{"compound": "SrCuSn", "space_group": "P63/mmc", "system": "on the lattice of SrCuGe", "method": "M06-SX", "density of states N(E) averaged over approximately EF ± 0.2 eV [states/eV per atom]": 0.281}